Computed values

| compound | case | functional | remark | migration energy of the substitutional hafnium–copper vacancy complex along [-101] [eV] | migration energy of the substitutional hafnium–copper vacancy complex along [1-21] [eV] | barrier to hafnium migration by an interstitial or interstitialcy mechanism along [-101] [eV] | barrier to hafnium migration by an interstitial or interstitialcy mechanism along [1-21] [eV] |
|---|---|---|---|---|---|---|---|
| Hf interface diffusion at the Cu(111) ∥ TaN(0001) CSL interface (WC-type TaN, Ta termination) | lattices matched 4:3 by surface cells, in-plane rotation 30°, TaN lattice strained to fit by -0.6% and -0.6% | PBEsol | the same calculation in r2SCAN missed its lab check; an idealized interface; may depend on the cell's width | 0.95 | 0.95 | 1.62 | 1.62 |